First-principles data

Formula  Symmetry  Functional  ε∞ (r2SCAN)  measured
monoclinic Al3GaTe6  P21, monoclinic  r²SCAN  6.69  -
monoclinic Sn5TiO12  P2/c, monoclinic  r²SCAN  4.49  -
CO2  I-42d  r²SCAN  3.10  -
tetragonal TiZr3Ba4O12  I4mm, tetragonal  r²SCAN  4.77  -
Zn5S3F4  P-4m2  r²SCAN  3.81  -
trigonal Cu12K3RbSe8  P-3m1, trigonal  r²SCAN  5.58  -
cubic BiGa16As15  I-43m, cubic  r²SCAN  12.43  -
hexagonal CdTe (cadmium telluride)  P6422, hexagonal  r²SCAN  9.93  CdTe (F-43m): electronic permittivity = 7.3
monoclinic AlSr3LiSb2Se2  P21/c, monoclinic  r²SCAN  6.75  -
HgSn(BO3)2  R-3  r²SCAN  3.75  -
Be8Sn5Se10Cl16  P-1  r²SCAN  3.96  -
cubic silver orthophosphate  -  r²SCAN  4.10  -
cubic ScCoS  F-43m, cubic  r²SCAN  15.98  -
rhombohedral N2OC2F33P5  R3m, rhombohedral  r²SCAN  1.78  -
trigonal InAcLi2Se4  P3121, trigonal  r²SCAN  5.59  -
monoclinic InGeSiSb  Cc, monoclinic  r²SCAN  16.65  -
orthorhombic NiCs2Te2  Cmmm, orthorhombic  r²SCAN  6.69  -
triclinic Sm4H4O21Se4  P1, triclinic  r²SCAN  3.00  -
orthorhombic HgLi2SiO4  Pnma, orthorhombic  r²SCAN  3.59  -
tetragonal Ga2In8Cd4CuAg5Li4S24  P-4, tetragonal  r²SCAN  6.45  -
hexagonal LuB3C3  P-62m, hexagonal  r²SCAN  10.02  -
Li8Ba3Sr3Si4N12  P2  r²SCAN  5.03  -
chalcopyrite BeSiAs2  I-42d  r²SCAN  9.63  -
keatite silica  -  r²SCAN  2.27  SiO2 (amorphous): electronic permittivity = 2.098 (extrapolated from visible refractive index, refractive index dispersion)